{"compound": "Zr2MoN4", "space_group": "Pnma", "method": "HSE06 hybrid DFT", "volume [Å³/atom]": 11.4}
{"compound": "Mn4Ga3Ge", "space_group": "I4/mmm", "method": "r2SCAN meta-GGA", "volume [Å³/atom]": 14.2}
{"compound": "Mg2Ti3O8", "space_group": "P4332", "method": "PBE0", "volume [Å³/atom]": 11.4}
{"compound": "Nd3WCr2B12", "space_group": "Cmmm", "method": "r2SCAN meta-GGA", "volume [Å³/atom]": 10.8}